Computed values

r²SCAN predicts that a (110) slab of Au$_{3}$Sn$_{2}$Si$_{3}$P$_{6}$ in I$\bar{4}$3m, No. 217 has an ionization potential (IP) of 5.03 eV. optB86b-vdW gives ThCl$_{2}$ in P6$_{3}$/mmc, No. 194 a calculated E$_{gap}$ of 0.00 eV. r2SCANh predicts that ordered Sr$_{0.5}$Ca$_{0.5}$TaNbO$_{6}$ in P2$_{1}$, No. 4 has an enthalpy of formation of -3.22 eV atom⁻¹. r²SCAN predicts that Ga$_{2}$AlN$_{3}$ in Cmc2$_{1}$, No. 36 has a V/N of 11.0 A^3/atom. Meep, on r2SCAN+U with the gap of HSE06 gives Cu$_{3}$ZrO$_{4}$ in C2/m, No. 12 a wire-grid PER at 193 nm of 30.0 dB and a wire grid polarizer transmission (193 nm) of 29 %. DD-r2SCANH gives Sc$_{2}$O$_{3}$ in Pna2$_{1}$, No. 33 a calculated E$_{gap}$ of 7.02 eV. As measured, Sc2O3 (Ia-3) has a band gap of 6.0 eV (approximate). r²SCAN predicts that CuZn$_{3}$C$_{2}$ in P3m1, No. 156 has a net magnetization of 0.00 μB per atom. HSE gives HgGa$_{2}$S$_{2}$ in P$\bar{3}$m1, No. 164 a calculated direct band gap of 1.42 eV. HSE predicts that Fe$_{2}$Ga$_{3}$N$_{5}$ in Cmc2$_{1}$, No. 36 has a calculated E$_{gap}$ of 3.42 eV. r²SCAN gives Ni$_{2}$Be in Pnma, No. 62 (remark: the magnetic order is undecided) a net magnetization of 0.07 μB per atom. r2SCAN+rVV10 gives Ge5P12Se5 in Pm a V/N of 22.2 A^3/atom. GGA-PBEsol predicts that TiV$_{2}$B$_{6}$ in Cmmm, No. 65 has a density of 5.02 g/cc, a decomposition energy (negative if stable) of 9 meV atom⁻¹ and a density of states at the Fermi level of 0.37 per eV per atom.